First-principles data

Calculations on Cr$_{\mathrm{Si}}$ in 4H-SiC (4H polytype, charge -2, spin 2, on the quasi-cubic site of Si, about C3v symmetry, nucleus: C with 4 Si at 1.87 to 1.92 Å, 4.8 Å from the atom with the most spin, mean of 3 alike) with DD-PBE0 on HSE06 geometries yield a ¹³C Fermi contact term a of 1.80 MHz, an axial component b of the carbon-13 hyperfine tensor (A∥ = a + 2b) of 0.22 MHz and a ∫(ρ↑ − ρ↓) dV over the atom's Voronoi cell of 0.004 electrons.